First-principles data

crystal & symmetry & functional & density of states within about 0.4 eV of the Fermi level [states/eV per atom] & spin polarisation near the Fermi level [%] & largest spin moment on one atom [μB] \\
\hline
Hf2Mn3Fe & P63/mmc & r2SCAN & 0.810 & -39.53 & 3.271 \\